Simulation summary

RPBE run on tetragonal Nb2MgSe6 (P4_2/mnm, No. 136) (remark: doubtful: it includes the strain energy of another functional's geometry) finished: formation energy = -0.6 eV/atom